Simulation summary

formula & symmetry & case & functional & remark & result & experiment \\
\hline
HgCu4S5 & I-4 & - & DFT (PBEsol) & - & spectral reflectance at 589 nm 58.49 %; refractive index n (λ = 589 nm) 0.389; extinction coefficient κ (λ = 589 nm) 1.348; refractive index n (λ = 193 nm) 1.883; extinction coefficient κ (λ = 193 nm) 1.764 & - \\
Ni$_5$Pu & P6/mmm & - & DFT (PBEsol) & - & lattice constant a 4.795 Å; lattice parameter c 3.897 Å; mass density 11.50 g cm⁻³; mean NN distance 2.453 Å & a = 4.861, c = 3.982 Å (CaZn5 type, Ni-rich limit), density 10.8 g/cm³ (CaZn5 type, X-ray) \\
potassium pentasulfide (K$_2$S$_5$) & C2/m & - & MACE-MPA-0 (machine-learned potential) & - & bulk modulus 17 GPa & - \\
MnZr$_2$Mg$_2$ & I4/mmm & uniaxial [110] strain of -3% & DFT (r2SCAN) & - & electronic DOS in a window of about ±0.2 eV centered on the Fermi energy 0.671 states/eV per atom & - \\
MnCrSb$_2$O$_8$ & Cmmm & +2.25% shear, axes [010] and [100] & HSEsol & - & maximum spin magnetic moment on a single atom 3.763 μB & - \\
KPH & P1 & uniaxial [100] strain of +1.5% & CAM-B3LYP & - & calculated direct band gap 5.630 eV & - \\
In$_3$AgAu$_2$Y$_2$Ca & Ima2 & - & hybrid DFT (HSE06) & - & calculated band gap E$_g$ 0.00 eV & - \\
TaVB4 & Pmma & - & MACE-MPA-0 (machine-learned potential) & - & average volume per atom 8.5 Å³/atom & - \\
C10H4O2Se4 & P-1 & - & rVV10 & doubtful: the cell isn't fully relaxed & formation energy from the elements -0.11 eV per atom & - \\
Ga$_4$Co$_2$Sc & R$\bar{3}$m & - & MACE-MPA-0 (machine-learned potential) & - & average volume per atom 14.9 Å³/atom & - \\
IrCo$_3$TaTi & R3m & - & DFT (LDA) & - & electronic DOS in a window of about ±0.2 eV centered on the Fermi energy 1.456 states/eV per atom; spin polarization P close to the Fermi level -26.13 %; maximum spin magnetic moment on a single atom 0.706 μB & - \\
GaOsO$_4$ & P2$_1$/c & (100) biaxial strain, ε = +0.5% & v2-sregTM & - & calculated band gap E$_g$ 0.00 eV & - \\
Nb$_3$HfO$_8$ & R$\bar{3}$m & (0001) biaxial strain, ε = +1% & DFT (PBEsol) & - & average volume per atom 10.3 Å³/atom & - \\
InAuNb & P6$_3$/mmc & - & hybrid DFT (HSE06) & - & bulk modulus 153 GPa & - \\
LiH$_4$PCO$_3$ & P2$_1$/c & +2.4% strain along [010], no Poisson relaxation & r2SCAN+D3(BJ) & doubtful & reciprocal of the direction-averaged inverse hole effective mass 3.979 m₀ & - \\
FeSc$_2$CaSe$_6$ & R$\bar{3}$ & - & hybrid DFT (HSE06) & - & magnetic moment 0.47 μ_B/atom & - \\